Calculated properties

DFT-r2SCAN predicts that Ca8PtAu2 (C2/m, no. 12) has an interband imaginary permittivity ε″ at 3 eV of 2.4 and an interband imaginary permittivity ε″ at 5 eV of 3.4.

DFT-r2SCAN predicts that La3Pd2Al4 (C2/m, no. 12) has a volume per atom of 23.5 Å³/atom.